| Compound | System | Functional | Remark | C_Q (e²qQ/h) of ¹⁷O [MHz] |
|---|---|---|---|---|
| low-density a-InGaZnO4 (ρ = 4.75 g/cm³) | O atom (bonded to 1 In, 1 Ga and 1 Zn at 1.83 to 2.15 Å), quenched sample no. 3, free of defects | HSE06 on r2SCAN geometries | such values missed their lab check; a learned potential made the glass | 4.27 |